Calculated properties

r2SCAN+U gives VSe2O6 in P4cc a net moment of 0.06 μB/atom.

r²SCAN gives Na2HgF6 in Pnnm a net moment of 0.22 μB/atom.

r²SCAN gives PdCoSr2N in P4/mmm a net moment of 0.00 μB/atom.

r2SCAN+rVV10 predicts that UY2Na3Se6 in C2/m has a net moment of 0.25 μB/atom.